DFT results

unimolecular rate theory on PBE0-D3(BJ) predicts that gaseous AlCl3 (10 Pa partial pressure, N2 buffer gas at 100 Pa) (remark: the same calculation in ωB97M-V missed its lab check on main-group rates; faster routes may be missing) has an upper-limit log10 k_tot (k_tot in s⁻¹), single-step unimolecular dissociation, all channels, 100 °C of -54.1, an upper-limit log10 k_tot (k_tot in s⁻¹), single-step unimolecular dissociation, all channels, 200 °C of -38.6, an upper-limit log10 k_tot (k_tot in s⁻¹), single-step unimolecular dissociation, all channels, 300 °C of -28.8 and an upper-limit log10 k_tot (k_tot in s⁻¹), single-step unimolecular dissociation, all channels, 400 °C of -22.6.
unimolecular rate theory on r²SCAN-D4//PBE0-D3(BJ) predicts that gaseous WO2F (10 Pa partial pressure, N2 buffer gas at 100 Pa) (remark: the same calculation in ωB97M-V missed its lab check on main-group rates) has an upper-limit log10 k_tot (k_tot in s⁻¹), single-step unimolecular dissociation, all channels, 100 °C of -71.2, an upper-limit log10 k_tot (k_tot in s⁻¹), single-step unimolecular dissociation, all channels, 200 °C of -53.3, an upper-limit log10 k_tot (k_tot in s⁻¹), single-step unimolecular dissociation, all channels, 300 °C of -41.8 and an upper-limit log10 k_tot (k_tot in s⁻¹), single-step unimolecular dissociation, all channels, 400 °C of -33.7.
unimolecular rate theory on ωB97M-V//PBE0-D3(BJ) predicts that gaseous RuOF3 (10 Pa partial pressure, N2 buffer gas at 100 Pa) (remark: this method missed its lab check on main-group rates; a ground state's spin is unsure) has an upper-limit log10 k_tot (k_tot in s⁻¹), single-step unimolecular dissociation, all channels, 100 °C of -24.1, an upper-limit log10 k_tot (k_tot in s⁻¹), single-step unimolecular dissociation, all channels, 200 °C of -16.0, an upper-limit log10 k_tot (k_tot in s⁻¹), single-step unimolecular dissociation, all channels, 300 °C of -10.9, an upper-limit log10 k_tot (k_tot in s⁻¹), single-step unimolecular dissociation, all channels, 400 °C of -7.4 and a temperature at which the upper bound on the total single-step unimolecular decomposition rate constant reaches 0.01 s⁻¹ of 665 °C.
unimolecular rate theory on CCSD(T)//PBE0-D3(BJ) predicts that gaseous CH3CHO (10 Pa partial pressure, N2 buffer gas at 100 Pa) (remark: the same calculation in ωB97M-V missed its lab check on main-group rates; faster routes may be missing) has an upper-limit log10 k_tot (k_tot in s⁻¹), single-step unimolecular dissociation, all channels, 100 °C of -32.0, an upper-limit log10 k_tot (k_tot in s⁻¹), single-step unimolecular dissociation, all channels, 200 °C of -22.0, an upper-limit log10 k_tot (k_tot in s⁻¹), single-step unimolecular dissociation, all channels, 300 °C of -15.6, an upper-limit log10 k_tot (k_tot in s⁻¹), single-step unimolecular dissociation, all channels, 400 °C of -11.1 and a temperature at which the upper bound on the total single-step unimolecular decomposition rate constant reaches 0.01 s⁻¹ of 795 °C.
unimolecular rate theory on ωB97M(2)//PBE0-D3(BJ) gives gaseous CH3N(CH3)CH2CH2NCH2 (10 Pa partial pressure, N2 buffer gas at 100 Pa) (remark: the same calculation in ωB97M-V missed its lab check on main-group rates; faster routes may be missing) an upper-limit log10 k_tot (k_tot in s⁻¹), single-step unimolecular dissociation, all channels, 100 °C of -19.5, an upper-limit log10 k_tot (k_tot in s⁻¹), single-step unimolecular dissociation, all channels, 200 °C of -12.2, an upper-limit log10 k_tot (k_tot in s⁻¹), single-step unimolecular dissociation, all channels, 300 °C of -6.7, an upper-limit log10 k_tot (k_tot in s⁻¹), single-step unimolecular dissociation, all channels, 400 °C of -2.7 and a temperature at which the upper bound on the total single-step unimolecular decomposition rate constant reaches 0.01 s⁻¹ of 420 °C.
unimolecular rate theory on CCSD(T)//PBE0-D3(BJ) gives gaseous CH3CH(CH3)CH(CH3)CH3 (10 Pa partial pressure, N2 buffer gas at 100 Pa) (remark: the same calculation in ωB97M-V missed its lab check on main-group rates; faster routes may be missing) an upper-limit log10 k_tot (k_tot in s⁻¹), single-step unimolecular dissociation, all channels, 100 °C of -28.4, an upper-limit log10 k_tot (k_tot in s⁻¹), single-step unimolecular dissociation, all channels, 200 °C of -18.0, an upper-limit log10 k_tot (k_tot in s⁻¹), single-step unimolecular dissociation, all channels, 300 °C of -11.2, an upper-limit log10 k_tot (k_tot in s⁻¹), single-step unimolecular dissociation, all channels, 400 °C of -6.5 and a temperature at which the upper bound on the total single-step unimolecular decomposition rate constant reaches 0.01 s⁻¹ of 535 °C.
unimolecular rate theory on PBE0-D3(BJ) gives gaseous CH3CHCHC(CH3)O (10 Pa partial pressure, N2 buffer gas at 100 Pa) (remark: the same calculation in ωB97M-V missed its lab check on main-group rates; faster routes may be missing) an upper-limit log10 k_tot (k_tot in s⁻¹), single-step unimolecular dissociation, all channels, 100 °C of -28.2, an upper-limit log10 k_tot (k_tot in s⁻¹), single-step unimolecular dissociation, all channels, 200 °C of -18.2, an upper-limit log10 k_tot (k_tot in s⁻¹), single-step unimolecular dissociation, all channels, 300 °C of -11.6, an upper-limit log10 k_tot (k_tot in s⁻¹), single-step unimolecular dissociation, all channels, 400 °C of -7.0 and a temperature at which the upper bound on the total single-step unimolecular decomposition rate constant reaches 0.01 s⁻¹ of 560 °C.
unimolecular rate theory on ωB97M(2)//PBE0-D3(BJ) gives gaseous SiO (10 Pa partial pressure, N2 buffer gas at 100 Pa) (remark: the same calculation in ωB97M-V missed its lab check on main-group rates) an upper-limit log10 k_tot (k_tot in s⁻¹), single-step unimolecular dissociation, all channels, 100 °C of -104.0, an upper-limit log10 k_tot (k_tot in s⁻¹), single-step unimolecular dissociation, all channels, 200 °C of -80.5, an upper-limit log10 k_tot (k_tot in s⁻¹), single-step unimolecular dissociation, all channels, 300 °C of -65.3 and an upper-limit log10 k_tot (k_tot in s⁻¹), single-step unimolecular dissociation, all channels, 400 °C of -54.6.
unimolecular rate theory on CCSD(T)//PBE0-D3(BJ) predicts that gaseous cyclo[C(CHCH3)CHCHCHCH] (10 Pa in 100 Pa of N2) (remark: the same calculation in ωB97M-V missed its lab check on main-group rates; faster routes may be missing) has an upper-limit log10 k_tot (k_tot in s⁻¹), single-step unimolecular dissociation, all channels, 100 °C of -30.4, an upper-limit log10 k_tot (k_tot in s⁻¹), single-step unimolecular dissociation, all channels, 200 °C of -20.5, an upper-limit log10 k_tot (k_tot in s⁻¹), single-step unimolecular dissociation, all channels, 300 °C of -14.0, an upper-limit log10 k_tot (k_tot in s⁻¹), single-step unimolecular dissociation, all channels, 400 °C of -9.4 and a temperature at which the upper bound on the total single-step unimolecular decomposition rate constant reaches 0.01 s⁻¹ of 660 °C.
unimolecular rate theory on PBE0-D3(BJ) predicts that gaseous Ru(cymene)(tmm) (10 Pa in 100 Pa of N2, cymene: p-cymene, tmm: trimethylenemethane) (remark: the same calculation in ωB97M-V missed its lab check on main-group rates) has an upper-limit log10 k_tot (k_tot in s⁻¹), single-step unimolecular dissociation, all channels, 100 °C of -21.3, an upper-limit log10 k_tot (k_tot in s⁻¹), single-step unimolecular dissociation, all channels, 200 °C of -12.6, an upper-limit log10 k_tot (k_tot in s⁻¹), single-step unimolecular dissociation, all channels, 300 °C of -7.0, an upper-limit log10 k_tot (k_tot in s⁻¹), single-step unimolecular dissociation, all channels, 400 °C of -3.0 and a temperature at which the upper bound on the total single-step unimolecular decomposition rate constant reaches 0.01 s⁻¹ of 430 °C.
unimolecular rate theory on r²SCAN-D4//PBE0-D3(BJ) predicts that gaseous CuF (10 Pa partial pressure, N2 buffer gas at 100 Pa) (remark: the same calculation in ωB97M-V missed its lab check on main-group rates) has an upper-limit log10 k_tot (k_tot in s⁻¹), single-step unimolecular dissociation, all channels, 100 °C of -50.4, an upper-limit log10 k_tot (k_tot in s⁻¹), single-step unimolecular dissociation, all channels, 200 °C of -38.3, an upper-limit log10 k_tot (k_tot in s⁻¹), single-step unimolecular dissociation, all channels, 300 °C of -30.5 and an upper-limit log10 k_tot (k_tot in s⁻¹), single-step unimolecular dissociation, all channels, 400 °C of -24.9.
unimolecular rate theory on ωB97M(2)//PBE0-D3(BJ) predicts that gaseous WO2F2 (10 Pa in 100 Pa of N2) (remark: the same calculation in ωB97M-V missed its lab check on main-group rates) has an upper-limit log10 k_tot (k_tot in s⁻¹), single-step unimolecular dissociation, all channels, 100 °C of -63.3, an upper-limit log10 k_tot (k_tot in s⁻¹), single-step unimolecular dissociation, all channels, 200 °C of -46.5, an upper-limit log10 k_tot (k_tot in s⁻¹), single-step unimolecular dissociation, all channels, 300 °C of -35.6 and an upper-limit log10 k_tot (k_tot in s⁻¹), single-step unimolecular dissociation, all channels, 400 °C of -28.1.
unimolecular rate theory on CCSD(T)//PBE0-D3(BJ) predicts that gaseous SiH3N(C(CH3)(NCH3))(CH3) (10 Pa partial pressure, N2 buffer gas at 100 Pa) (remark: the same calculation in ωB97M-V missed its lab check on main-group rates; faster routes may be missing) has an upper-limit log10 k_tot (k_tot in s⁻¹), single-step unimolecular dissociation, all channels, 100 °C of -19.8, an upper-limit log10 k_tot (k_tot in s⁻¹), single-step unimolecular dissociation, all channels, 200 °C of -11.8, an upper-limit log10 k_tot (k_tot in s⁻¹), single-step unimolecular dissociation, all channels, 300 °C of -6.5, an upper-limit log10 k_tot (k_tot in s⁻¹), single-step unimolecular dissociation, all channels, 400 °C of -2.8 and a temperature at which the upper bound on the total single-step unimolecular decomposition rate constant reaches 0.01 s⁻¹ of 430 °C.
unimolecular rate theory on r²SCAN-D4//PBE0-D3(BJ) gives gaseous Al(CH3CH(CH2)CH3)2(hfac) (10 Pa in 100 Pa of N2, hfac: hexafluoroacetylacetonate) (remark: the same calculation in ωB97M-V missed its lab check on main-group rates; faster routes may be missing) an upper-limit log10 k_tot (k_tot in s⁻¹), single-step unimolecular dissociation, all channels, 100 °C of -8.8, an upper-limit log10 k_tot (k_tot in s⁻¹), single-step unimolecular dissociation, all channels, 200 °C of -2.5, an upper-limit log10 k_tot (k_tot in s⁻¹), single-step unimolecular dissociation, all channels, 300 °C of 1.6, an upper-limit log10 k_tot (k_tot in s⁻¹), single-step unimolecular dissociation, all channels, 400 °C of 4.5 and a temperature at which the upper bound on the total single-step unimolecular decomposition rate constant reaches 0.01 s⁻¹ of 210 °C.
unimolecular rate theory on CCSD(T)//PBE0-D3(BJ) predicts that gaseous CO (10 Pa partial pressure, N2 buffer gas at 100 Pa) (remark: the same calculation in ωB97M-V missed its lab check on main-group rates) has an upper-limit log10 k_tot (k_tot in s⁻¹), single-step unimolecular dissociation, all channels, 100 °C of -140.6, an upper-limit log10 k_tot (k_tot in s⁻¹), single-step unimolecular dissociation, all channels, 200 °C of -109.4, an upper-limit log10 k_tot (k_tot in s⁻¹), single-step unimolecular dissociation, all channels, 300 °C of -89.2 and an upper-limit log10 k_tot (k_tot in s⁻¹), single-step unimolecular dissociation, all channels, 400 °C of -74.9.
unimolecular rate theory on CCSD(T)//PBE0-D3(BJ) predicts that gaseous SiI3CH2CHCH2 (10 Pa partial pressure, N2 buffer gas at 100 Pa) (remark: the same calculation in ωB97M-V missed its lab check on main-group rates; faster routes may be missing; the program warned about an electronic state) has an upper-limit log10 k_tot (k_tot in s⁻¹), single-step unimolecular dissociation, all channels, 100 °C of -22.1, an upper-limit log10 k_tot (k_tot in s⁻¹), single-step unimolecular dissociation, all channels, 200 °C of -13.4, an upper-limit log10 k_tot (k_tot in s⁻¹), single-step unimolecular dissociation, all channels, 300 °C of -7.7, an upper-limit log10 k_tot (k_tot in s⁻¹), single-step unimolecular dissociation, all channels, 400 °C of -3.7 and a temperature at which the upper bound on the total single-step unimolecular decomposition rate constant reaches 0.01 s⁻¹ of 455 °C.
unimolecular rate theory on r²SCAN-D4//PBE0-D3(BJ) gives gaseous WF4 (10 Pa partial pressure, N2 buffer gas at 100 Pa) (remark: the same calculation in ωB97M-V missed its lab check on main-group rates; the fastest channel needs a change of spin, so may be far slower) an upper-limit log10 k_tot (k_tot in s⁻¹), single-step unimolecular dissociation, all channels, 100 °C of -55.9, an upper-limit log10 k_tot (k_tot in s⁻¹), single-step unimolecular dissociation, all channels, 200 °C of -40.6, an upper-limit log10 k_tot (k_tot in s⁻¹), single-step unimolecular dissociation, all channels, 300 °C of -30.8 and an upper-limit log10 k_tot (k_tot in s⁻¹), single-step unimolecular dissociation, all channels, 400 °C of -24.0.
unimolecular rate theory on r²SCAN-D4//PBE0-D3(BJ) gives gaseous Si(CH3)3(N(C(CH3)(NCH(CH3)2))(CH(CH3)2)) (10 Pa partial pressure, N2 buffer gas at 100 Pa) (remark: the same calculation in ωB97M-V missed its lab check on main-group rates; faster routes may be missing) an upper-limit log10 k_tot (k_tot in s⁻¹), single-step unimolecular dissociation, all channels, 100 °C of -16.5, an upper-limit log10 k_tot (k_tot in s⁻¹), single-step unimolecular dissociation, all channels, 200 °C of -9.2, an upper-limit log10 k_tot (k_tot in s⁻¹), single-step unimolecular dissociation, all channels, 300 °C of -4.0, an upper-limit log10 k_tot (k_tot in s⁻¹), single-step unimolecular dissociation, all channels, 400 °C of -0.3 and a temperature at which the upper bound on the total single-step unimolecular decomposition rate constant reaches 0.01 s⁻¹ of 350 °C.
unimolecular rate theory on PBE0-D3(BJ) gives gaseous Cu(hfac)(vtms) (10 Pa in 100 Pa of N2, hfac: hexafluoroacetylacetonate, vtms: vinyltrimethylsilane, SiC5H12) (remark: the same calculation in ωB97M-V missed its lab check on main-group rates) an upper-limit log10 k_tot (k_tot in s⁻¹), single-step unimolecular dissociation, all channels, 100 °C of -5.9, an upper-limit log10 k_tot (k_tot in s⁻¹), single-step unimolecular dissociation, all channels, 200 °C of -0.4, an upper-limit log10 k_tot (k_tot in s⁻¹), single-step unimolecular dissociation, all channels, 300 °C of 3.1, an upper-limit log10 k_tot (k_tot in s⁻¹), single-step unimolecular dissociation, all channels, 400 °C of 5.6 and a temperature at which the upper bound on the total single-step unimolecular decomposition rate constant reaches 0.01 s⁻¹ of 165 °C.
unimolecular rate theory on ωB97M(2)//PBE0-D3(BJ) predicts that gaseous RhF3 (10 Pa partial pressure, N2 buffer gas at 100 Pa) (remark: the same calculation in ωB97M-V missed its lab check on main-group rates) has an upper-limit log10 k_tot (k_tot in s⁻¹), single-step unimolecular dissociation, all channels, 100 °C of -21.4, an upper-limit log10 k_tot (k_tot in s⁻¹), single-step unimolecular dissociation, all channels, 200 °C of -14.4, an upper-limit log10 k_tot (k_tot in s⁻¹), single-step unimolecular dissociation, all channels, 300 °C of -10.0, an upper-limit log10 k_tot (k_tot in s⁻¹), single-step unimolecular dissociation, all channels, 400 °C of -6.9 and a temperature at which the upper bound on the total single-step unimolecular decomposition rate constant reaches 0.01 s⁻¹ of 670 °C.
unimolecular rate theory on CCSD(T)//PBE0-D3(BJ) predicts that gaseous HfCl3 (10 Pa partial pressure, N2 buffer gas at 100 Pa) (remark: the same calculation in ωB97M-V missed its lab check on main-group rates) has an upper-limit log10 k_tot (k_tot in s⁻¹), single-step unimolecular dissociation, all channels, 100 °C of -53.3, an upper-limit log10 k_tot (k_tot in s⁻¹), single-step unimolecular dissociation, all channels, 200 °C of -39.2, an upper-limit log10 k_tot (k_tot in s⁻¹), single-step unimolecular dissociation, all channels, 300 °C of -30.2 and an upper-limit log10 k_tot (k_tot in s⁻¹), single-step unimolecular dissociation, all channels, 400 °C of -23.9.
unimolecular rate theory on CCSD(T)//PBE0-D3(BJ) gives gaseous H2 (10 Pa in 100 Pa of N2) (remark: the same calculation in ωB97M-V missed its lab check on main-group rates) an upper-limit log10 k_tot (k_tot in s⁻¹), single-step unimolecular dissociation, all channels, 100 °C of -52.9, an upper-limit log10 k_tot (k_tot in s⁻¹), single-step unimolecular dissociation, all channels, 200 °C of -40.2, an upper-limit log10 k_tot (k_tot in s⁻¹), single-step unimolecular dissociation, all channels, 300 °C of -31.9 and an upper-limit log10 k_tot (k_tot in s⁻¹), single-step unimolecular dissociation, all channels, 400 °C of -26.1.
unimolecular rate theory on PBE0-D3(BJ) predicts that gaseous BH2OCH(CH2N(CH3)2)(CH3) (10 Pa in 100 Pa of N2) (remark: the same calculation in ωB97M-V missed its lab check on main-group rates; faster routes may be missing) has an upper-limit log10 k_tot (k_tot in s⁻¹), single-step unimolecular dissociation, all channels, 100 °C of -18.6, an upper-limit log10 k_tot (k_tot in s⁻¹), single-step unimolecular dissociation, all channels, 200 °C of -10.5, an upper-limit log10 k_tot (k_tot in s⁻¹), single-step unimolecular dissociation, all channels, 300 °C of -5.1, an upper-limit log10 k_tot (k_tot in s⁻¹), single-step unimolecular dissociation, all channels, 400 °C of -1.4 and a temperature at which the upper bound on the total single-step unimolecular decomposition rate constant reaches 0.01 s⁻¹ of 380 °C.
unimolecular rate theory on ωB97M-V//PBE0-D3(BJ) predicts that gaseous Ir(acac)3 (10 Pa in 100 Pa of N2, acac: acetylacetonate) (remark: this method missed its lab check on main-group rates) has an upper-limit log10 k_tot (k_tot in s⁻¹), single-step unimolecular dissociation, all channels, 100 °C of -21.6, an upper-limit log10 k_tot (k_tot in s⁻¹), single-step unimolecular dissociation, all channels, 200 °C of -12.3, an upper-limit log10 k_tot (k_tot in s⁻¹), single-step unimolecular dissociation, all channels, 300 °C of -6.2, an upper-limit log10 k_tot (k_tot in s⁻¹), single-step unimolecular dissociation, all channels, 400 °C of -2.0 and a temperature at which the upper bound on the total single-step unimolecular decomposition rate constant reaches 0.01 s⁻¹ of 400 °C.
unimolecular rate theory on ωB97M(2)//PBE0-D3(BJ) predicts that gaseous HfCpCl3 (10 Pa partial pressure, N2 buffer gas at 100 Pa) (remark: the same calculation in ωB97M-V missed its lab check on main-group rates) has an upper-limit log10 k_tot (k_tot in s⁻¹), single-step unimolecular dissociation, all channels, 100 °C of -42.2, an upper-limit log10 k_tot (k_tot in s⁻¹), single-step unimolecular dissociation, all channels, 200 °C of -28.9, an upper-limit log10 k_tot (k_tot in s⁻¹), single-step unimolecular dissociation, all channels, 300 °C of -20.3, an upper-limit log10 k_tot (k_tot in s⁻¹), single-step unimolecular dissociation, all channels, 400 °C of -14.2 and a temperature at which the upper bound on the total single-step unimolecular decomposition rate constant reaches 0.01 s⁻¹ of 775 °C.
unimolecular rate theory on r²SCAN-D4//PBE0-D3(BJ) gives gaseous Ru(chd)(CO)3 (10 Pa in 100 Pa of N2, chd: 1,3-cyclohexadiene) (remark: the same calculation in ωB97M-V missed its lab check on main-group rates; faster routes may be missing) an upper-limit log10 k_tot (k_tot in s⁻¹), single-step unimolecular dissociation, all channels, 100 °C of -7.0, an upper-limit log10 k_tot (k_tot in s⁻¹), single-step unimolecular dissociation, all channels, 200 °C of -1.6, an upper-limit log10 k_tot (k_tot in s⁻¹), single-step unimolecular dissociation, all channels, 300 °C of 1.9, an upper-limit log10 k_tot (k_tot in s⁻¹), single-step unimolecular dissociation, all channels, 400 °C of 4.3 and a temperature at which the upper bound on the total single-step unimolecular decomposition rate constant reaches 0.01 s⁻¹ of 190 °C.
unimolecular rate theory on PBE0-D3(BJ) gives gaseous EtCpH (10 Pa in 100 Pa of N2, EtCpH: 1-ethylcyclopentadiene) (remark: the same calculation in ωB97M-V missed its lab check on main-group rates; faster routes may be missing) an upper-limit log10 k_tot (k_tot in s⁻¹), single-step unimolecular dissociation, all channels, 100 °C of -20.2, an upper-limit log10 k_tot (k_tot in s⁻¹), single-step unimolecular dissociation, all channels, 200 °C of -11.9, an upper-limit log10 k_tot (k_tot in s⁻¹), single-step unimolecular dissociation, all channels, 300 °C of -6.5, an upper-limit log10 k_tot (k_tot in s⁻¹), single-step unimolecular dissociation, all channels, 400 °C of -2.7 and a temperature at which the upper bound on the total single-step unimolecular decomposition rate constant reaches 0.01 s⁻¹ of 425 °C.
unimolecular rate theory on PBE0-D3(BJ) predicts that gaseous MoBr3 (10 Pa partial pressure, N2 buffer gas at 100 Pa) (remark: the same calculation in ωB97M-V missed its lab check on main-group rates) has an upper-limit log10 k_tot (k_tot in s⁻¹), single-step unimolecular dissociation, all channels, 100 °C of -30.7, an upper-limit log10 k_tot (k_tot in s⁻¹), single-step unimolecular dissociation, all channels, 200 °C of -21.6, an upper-limit log10 k_tot (k_tot in s⁻¹), single-step unimolecular dissociation, all channels, 300 °C of -15.8 and an upper-limit log10 k_tot (k_tot in s⁻¹), single-step unimolecular dissociation, all channels, 400 °C of -11.8.
unimolecular rate theory on CCSD(T)//PBE0-D3(BJ) gives gaseous IrCp(CO)2 (10 Pa partial pressure, N2 buffer gas at 100 Pa) (remark: the same calculation in ωB97M-V missed its lab check on main-group rates; the fastest channel needs a change of spin, so may be far slower; a ground state's spin is unsure) an upper-limit log10 k_tot (k_tot in s⁻¹), single-step unimolecular dissociation, all channels, 100 °C of -21.0, an upper-limit log10 k_tot (k_tot in s⁻¹), single-step unimolecular dissociation, all channels, 200 °C of -12.7, an upper-limit log10 k_tot (k_tot in s⁻¹), single-step unimolecular dissociation, all channels, 300 °C of -7.2, an upper-limit log10 k_tot (k_tot in s⁻¹), single-step unimolecular dissociation, all channels, 400 °C of -3.4 and a temperature at which the upper bound on the total single-step unimolecular decomposition rate constant reaches 0.01 s⁻¹ of 445 °C.
unimolecular rate theory on ωB97M-V//PBE0-D3(BJ) predicts that gaseous Ru(cod)(CO)3 (10 Pa in 100 Pa of N2, cod: 1,5-cyclooctadiene) (remark: this method missed its lab check on main-group rates; faster routes may be missing) has an upper-limit log10 k_tot (k_tot in s⁻¹), single-step unimolecular dissociation, all channels, 100 °C of -0.7, an upper-limit log10 k_tot (k_tot in s⁻¹), single-step unimolecular dissociation, all channels, 200 °C of 3.3, an upper-limit log10 k_tot (k_tot in s⁻¹), single-step unimolecular dissociation, all channels, 300 °C of 5.7, an upper-limit log10 k_tot (k_tot in s⁻¹), single-step unimolecular dissociation, all channels, 400 °C of 6.6 and a temperature at which the upper bound on the total single-step unimolecular decomposition rate constant reaches 0.01 s⁻¹ of 75 °C.
unimolecular rate theory on CCSD(T)//PBE0-D3(BJ) gives gaseous Al(CH3)2Br (10 Pa in 100 Pa of N2) (remark: the same calculation in ωB97M-V missed its lab check on main-group rates) an upper-limit log10 k_tot (k_tot in s⁻¹), single-step unimolecular dissociation, all channels, 100 °C of -30.1, an upper-limit log10 k_tot (k_tot in s⁻¹), single-step unimolecular dissociation, all channels, 200 °C of -19.9, an upper-limit log10 k_tot (k_tot in s⁻¹), single-step unimolecular dissociation, all channels, 300 °C of -13.3, an upper-limit log10 k_tot (k_tot in s⁻¹), single-step unimolecular dissociation, all channels, 400 °C of -8.7 and a temperature at which the upper bound on the total single-step unimolecular decomposition rate constant reaches 0.01 s⁻¹ of 630 °C.
unimolecular rate theory on ωB97M(2)//PBE0-D3(BJ) predicts that gaseous CH3C(CH3)NC(CH3)O (10 Pa in 100 Pa of N2) (remark: the same calculation in ωB97M-V missed its lab check on main-group rates; faster routes may be missing) has an upper-limit log10 k_tot (k_tot in s⁻¹), single-step unimolecular dissociation, all channels, 100 °C of -25.1, an upper-limit log10 k_tot (k_tot in s⁻¹), single-step unimolecular dissociation, all channels, 200 °C of -15.7, an upper-limit log10 k_tot (k_tot in s⁻¹), single-step unimolecular dissociation, all channels, 300 °C of -9.5, an upper-limit log10 k_tot (k_tot in s⁻¹), single-step unimolecular dissociation, all channels, 400 °C of -5.2 and a temperature at which the upper bound on the total single-step unimolecular decomposition rate constant reaches 0.01 s⁻¹ of 500 °C.